## SrZnTeO<sub>5</sub> (C2/c, No. 15)
r²SCAN results
atomic volume: 13.6 Å^3/atom